Calculated properties

Calculations on the (110) surface of Co3CuAl4 (P4/mmm) (6.0 Å film) with PBEsol yield a γ_surf of 2.17 J m-2. Calculations on CsCdCl2Br (P4/mmm) with DD-RSH-CAM yield a calculated widest band gap in the vicinity of the Fermi level of 4.193 eV and a calculated E_gap (HOMO-LUMO) of 4.193 eV. Calculations on BaSrCa6Se8 (Imm2) with r2SCAN yield an effective mass of electrons of 0.41 m0. Calculations on Ge on the Si site in Mg3ZnSi2O8 (P-3m1) (substitution level 1/6) with mTASK yield a calculated widest band gap in the vicinity of the Fermi level of 6.168 eV and a calculated E_gap (HOMO-LUMO) of 6.168 eV. With r2SCAN, we obtain for Er on the Sr site in strontium metasilicate (Pm-3m) (Er doping level: 12.5%) a calculated E_gap (HOMO-LUMO) of 0.000 eV. With LDA, we obtain for a neutral vacant Sb site (site 2 of 7) in Ga6AlSb7 (Cm) (supercell of 42 atoms) a calculated E_gap (HOMO-LUMO) of 0.000 eV. With PBEsol+U, we obtain for uranium(IV) silicate (I41/a) (remark: doubtful) a density of states within about 0.4 eV of the Fermi energy of 0.311 states/eV per atom and a spin polarization near the Fermi level of 100 %. Calculations on the MoCu (110) surface (P4/mmm) (7.2 Å thick) with HSE06 (remark: doubtful: it includes the strain energy of another functional's geometry) yield a γ_surf of 2.14 J m-2. Calculations on Ga on the Cu site (site 3 of 3) in Pt2Cu5Zn (Pbam) (substitution level 1/20) with r2SCAN yield a density of states within about 0.4 eV of the Fermi energy of 0.218 states/eV per atom. With PBEsol+DMFT, we obtain for the (11-20) surface of Hf2VCN2 (P3m1) (4.7 Å film) a largest paramagnetic-state d-shell local moment at long times of 0.248 μ_B, a largest instantaneous d-shell magnetic moment of 1.757 μ_B and a quasiparticle mass enhancement of 1.107. With MS0, we obtain for Cd on the Al site in NbCo4Al (F-43m) (substitution level 1/4) a density of states within about 0.4 eV of the Fermi energy of 0.521 states/eV per atom, a spin polarization near the Fermi level of 17.61 %, a net spin magnetic moment per cell of 15.19 μ_B and a largest atomic spin magnetic moment of 1.075 μ_B. With HSE06, we obtain for a neutral Ga-on-Se antisite in BaCu2GaSe4 (I-42m) (32-atom cell) a density of states within about 0.4 eV of the Fermi energy of 0.210 states/eV per atom. Calculations on cesium hexafluorobromate (R-3) with B1WC yield a calculated VBM–CBM gap of 5.43 eV. Calculations on BaIr (P63/mmc) with r2SCAN yield a density of states within about 0.2 eV of the Fermi energy of 1.335 states/eV per atom. Calculations on a (0001) thin film of Co3Pd (thickness ≈ 8 Å) with HSE06 yield a calculated VBM–CBM gap of 0.00 eV. With PBEsol, we obtain for Mn4AgAu3Cu4Al4 (P-43m) a calculated VBM–CBM gap of 0.00 eV. Calculations on CrPdAs (P-62m) with LDA yield a density of states within about 0.4 eV of the Fermi energy of 0.590 states/eV per atom, a spin polarization near the Fermi level of 14.83 % and a largest atomic spin magnetic moment of 2.581 μ_B. With r2SCAN, we obtain for the (001) surface of MgNb2S4 (Pnnm) (5.0 Å film) an ionization potential of 4.63 eV. With HSE06, we obtain for the Ca3Mg2Al7 (100) surface (C2/m) (13.8 Å thick) (remark: doubtful: it includes the strain energy of another functional's geometry) a γ_surf of 0.85 J m-2. Calculations on Y8Zn2In (C2/m) with PET-MAD-S 1.6 (machine-learned potential) (remark: without LO-TO splitting) yield a top zone-centre optical mode of 180 cm^-1. Calculations on a neutral Pd-on-Ag antisite in NbPd9Ag2 (P4/mmm) (24-atom cell) with r2SCAN yield a density of states within about 0.4 eV of the Fermi energy of 0.821 states/eV per atom. Calculations on P on the C site (next to 1 H) in ZnC4H2O4 (C2/c) (P doping level: 12.5%) with evGW0@r²SCAN yield a calculated E_gap (HOMO-LUMO) of 3.737 eV. Calculations on Ti5Sb3 (I4/mcm) with PET-OMat-S (machine-learned potential) yield a C44 of 30.69 GPa, a Poisson's ratio (Hill) of 0.312, an isotropic aggregate V_P of 5.171 km s⁻¹, a transverse wave speed c_T in a polycrystalline solid of 2.702 km s⁻¹ and a Θ_D (elastic) of 338.2 K. Calculations on Zr substituting for Ti (site 2 of 5) in HfTi5N4O6 (Cm) (1 in 15) with r²SCAN+rVV10 yield a substitution energy E_sub of -0.48 eV. Calculations on the Ti2CoCu (110) surface (P4mm) (4.3 Å thick) with r²SCAN+rVV10 yield a total magnetic moment per atom of 0.01 μB per atom. With PBEsol+DMFT, we obtain for Pt2FeNi2Si2 (C2/m) a largest paramagnetic-state d-shell local moment at long times of 2.005 μ_B and a largest instantaneous d-shell magnetic moment of 2.362 μ_B. With r²SCAN+D3(BJ)-ATM, we obtain for La on the K site in potassium niobate (Pm) (substitution level 1/6) (remark: doubtful) a substitution energy E_sub of -3.28 eV. Calculations on a neutral vacant Sb site (site 2 of 2) in B4PAsSb2 (R3m) (supercell of 32 atoms) with r2SCAN yield a net spin magnetic moment per cell of 1 μ_B. Calculations on Sn3Bi12S19Cl2 (Cm) (pair arrangement: intermediate) with MS0 (remark: doubtful: it includes the strain energy of another functional's geometry) yield a pair interaction energy E_int (negative values indicate attraction) of 0.561 eV. With PBEsol, we obtain for the Ba2CaRuO6 (110) surface (Fm-3m) (11.7 Å thick) (remark: not the ground state) a density of states within about 0.2 eV of the Fermi energy of 0.350 states/eV per atom, a spin polarization near the Fermi level of 86.62 % and a largest atomic spin magnetic moment of 1.310 μ_B. With PET-MAD-S 1.6 (machine-learned potential), we obtain for Nb3VMo2Si4 (Amm2) a ΔE_f of -0.56 eV/atom. Calculations on Pd2Bi (Cmc21) with r2SCAN yield a ΔE_f of -0.23 eV/atom.